DFT results

Formula & Symmetry & System & Method & Remark & Formation energy from the elements [eV atom⁻¹] \\
\hline
CoAuCuIn & P42/mmc & - & PBEsol & not the ground state; doubtful & 0.05 \\
TiTaRe$_{2}$Mo$_{2}$ & Pm & 2/2 superlattice & PET-OMAD-S (machine-learned potential) & - & -0.09 \\
Ir$_{3}$Ge$_{2}$ & P$\bar{3}$m1 & - & HSE06 & doubtful: it includes the strain energy of another functional's geometry & -0.33 \\
InVO$_{4}$ & Cmcm & - & r2SCAN & - & -2.31 \\
LiBS$_{2}$ & I$\bar{4}$2d & - & LDA & - & -0.94 \\
Mn$_{2}$Mo$_{2}$Fe & P4/n & 2/2 superlattice & PBEsol & - & 0.14 \\
LiLaCu$_{2}$P$_{2}$ & P$\bar{3}$m1 & - & r2SCAN & - & -0.93 \\
Rh2PtAl4 & R-3m & - & r2SCAN & - & -1.00 \\
CsKAgF5 & Pmmm & 3 + 3 superlattice & LDA & doubtful: it includes the strain energy of another functional's geometry & -2.19 \\
Co4PdPtNi6 & P3m1 & 1 + 1 superlattice & OFR2 & doubtful: it includes the strain energy of another functional's geometry & 0.07 \\
TiNbIr2SiGe & P3m1 & 1 + 1 superlattice & RPA@r2SCAN & doubtful: the cells may differ in a second way, such as a distortion that only some of them made, so their differences needn't come from the stated change & -0.73 \\
Sc2SeSF2 & P21/m & 4 + 4 superlattice & PBEsol & - & -2.71 \\
ReSTe & F$\bar{4}$3m & - & r2SCAN & - & -0.44 \\
TiNi$_{5}$ & Cmmm & - & r2SCAN & - & -0.26 \\
LaZrScSi & C2/m & 2/2 superlattice & r2SCAN & - & -0.47 \\
VIr$_{2}$Si$_{3}$ & R3m & - & SevenNet-0 (machine-learned potential) & - & -0.52 \\